DFT results

compound	space group	method	remark	mean Fermi velocity [10⁵ m/s]
BaAu2	No. 191	DFT (PBEsol)	-	6.791
TaNbAsP	No. 44	DFT (PBEsol)	doubtful	3.232
L12 LuGa3	-	DFT (r2SCAN)	-	8.304
PtCu3	No. 221	DFT (PBE)	doubtful	5.874
CoAl3	No. 221	DFT (PBEsol)	doubtful	5.525
SrSi	No. 63	DFT (PBE)	doubtful	3.507
SnCuO2	No. 99	DFT (r2SCAN)	-	4.362
Cu3Au-type LiAu3	-	RPBE+D3	-	9.778
PtTe2	P-3m1	DFT (PBEsol)	doubtful	5.409
ZrTiN2	P-6m2	DFT (r2SCAN)	doubtful	4.291
fcc Ac	-	r2SCAN+D3(BJ)-ATM	doubtful	4.066
B2 MgRh	-	DFT (PBE)	-	5.766
L10 PdAu	-	DFT (PBE)	-	5.098
CoAgAl	I4mm	DFT (PBEsol)	-	4.272
TaNbC	No. 156	WC	doubtful	3.197
InGaNAs	R3m	DFT (r2SCAN)	doubtful	3.596